Computed values

Ba2BO3Br [No. 164], at 300 K by DFT-r2SCAN -> κ-weighted median phonon group velocity for transport along the most conductive direction 1.6 km/s, median heat-carrier lifetime in the most thermally conductive direction 9.7 ps
TbKS2 [No. 166], at 300 K by r²SCAN+rVV10 -> median group speed of heat-carrying modes in the direction of poorest heat conduction 1.7 km/s, median τph (heat carriers, lowest-κ direction) 31 ps
BaLa2Ta2N6 [I4/mmm], at 600 K by DFT-r2SCAN -> κ-weighted median phonon group velocity for transport along the most conductive direction 2.6 km/s, median heat-carrier lifetime in the most thermally conductive direction 1.4 ps
AlIn2AsSe3 [No. 8], at 600 K by r²SCAN+rVV10 -> median group speed of heat-carrying modes in the direction of poorest heat conduction 1.3 km/s, median τph (heat carriers, lowest-κ direction) 16 ps
CdSe [No. 176], at 300 K by r²SCAN+rVV10 -> κ-weighted median phonon group velocity for transport along the most conductive direction 1.0 km/s, median heat-carrier lifetime in the most thermally conductive direction 8.7 ps
Tb2BaO4 [No. 62], at 300 K by DFT-r2SCAN -> κ-weighted median phonon group velocity for transport along the most conductive direction 1.9 km/s, median heat-carrier lifetime in the most thermally conductive direction 6.7 ps
Ti2Y2O5Te2 [No. 139], at 300 K by r²SCAN+rVV10 -> κ-weighted median phonon group velocity for transport along the most conductive direction 2.2 km/s, median heat-carrier lifetime in the most thermally conductive direction 10 ps
Ta2O5 [No. 63], at 600 K by DFT-r2SCAN -> median group speed of heat-carrying modes in the direction of poorest heat conduction 1.9 km/s, median τph (heat carriers, lowest-κ direction) 5.6 ps
PbFCl-type NdOCl, at 600 K by DFT-r2SCAN -> κ-weighted median phonon group velocity for transport along the most conductive direction 2.2 km/s, median heat-carrier lifetime in the most thermally conductive direction 2.0 ps
ZrTeO5 [C2/c], at 600 K by DFT-r2SCAN -> κ-weighted median phonon group velocity for transport along the most conductive direction 5.2 km/s, median heat-carrier lifetime in the most thermally conductive direction 2.8 ps
triclinic CaSi2O5, at 300 K by DFT-r2SCAN -> median group speed of heat-carrying modes in the direction of poorest heat conduction 2.5 km/s, median τph (heat carriers, lowest-κ direction) 5.0 ps
InS [No. 194], at 600 K by r²SCAN+rVV10 -> κ-weighted median phonon group velocity for transport along the most conductive direction 1.6 km/s, median heat-carrier lifetime in the most thermally conductive direction 16 ps